We ran PBEsol on intermetallic ZrIrPb in P-62m, #189 and found that its compression modulus is 162 GPa.
When CdHg2Zn2Se5 (cadmium mercury zinc selenide) in R3m, #160 is calculated with r2SCAN, the compression modulus is 55 GPa.
When WC-type ZrSe is calculated with GFN1-xTB (tight binding), the compression modulus is 50 GPa.
When Ag3VSSe3 in R3m, #160 is calculated with HSE12s, the compression modulus is 19 GPa.
When CuMnZrS4 (copper manganese zirconium sulfide) in Imma, #74 is calculated with PET-OMat-S (machine-learned potential), the compression modulus is 59 GPa.
We ran SevenNet-0 (machine-learned potential) on Cr2Cu3Ge (chromium copper germanide) in P63/mmc, #194 (remark: not the ground state) and found that its compression modulus is 105 GPa.
When intermetallic Ta8Pb in I4/mmm, #139 is calculated with PET-OMat-S (machine-learned potential), the compression modulus is 162 GPa.
When intermetallic IrRhNi4Al6 in I4mm, #107 is calculated with r2SCAN, the compression modulus is 192 GPa.
We ran MACE-MPA-0 (machine-learned potential) on Cd3Mg5S4Se4 in P3m1, #156 and found that its compression modulus is 48 GPa.
We ran SevenNet-l3i5 (machine-learned potential) on intermetallic Nb6NiAu in Pm-3, #200 and found that its compression modulus is 190 GPa.
When Ba2AlAgO4 (barium aluminum silver oxide) in P4/mmm, #123 is calculated with PBEsol, the compression modulus is 102 GPa.
We ran PET-OMat-S (machine-learned potential) on HfSi6C7 in Imm2, #44 and found that its compression modulus is 192 GPa.